## O6Ti5 (#9)
r²SCAN+U results
density: 4.75 g/cm³
energy above competing phases: 41 meV/atom
experimental value: TiO1.20 (alloy, cubic, Fm-3m): density 4.803 g/cm³ (298 K, macroscopic density, quenched from 1000 C, vacancy-containing)